{"formula": "gaseous SnMe2(dmp)", "case": "name: (3-dimethylaminopropyl)dimethyltin", "xc": "ωB97M-V//ωB97X-D3(BJ)", "remark": "not checked against measurements", "AEA (anion rearranges) [eV]": 1.53}
{"formula": "(10-10) 180° domain wall in R3c LiNbO3", "case": "X-oriented 180° domain wall, biaxially strained by -1% transverse to the polar axis", "xc": "LDA on r2SCAN+rVV10 geometries", "remark": "not checked against measurements; the cell's two walls differ", "wall energy [mJ/m²]": 143.9, "ΔE‡ for a one-step displacement of the whole domain wall, per wall area [mJ/m²]": 25.4}